First-principles data

compound  symmetry  case  functional  remark  quadrupolar coupling constant of ⁹¹Zr [MHz]  EFG asymmetry parameter η
monoclinic zirconium oxide  #14  point defect Cr_Zr, charge +1, spin 1/2, about C1 symmetry, nucleus: Zr with 7 O at 2.06 to 2.31 Å, 3.33 Å from the atom with the most spin  HSE  not checked against measurements  -32.9  0.29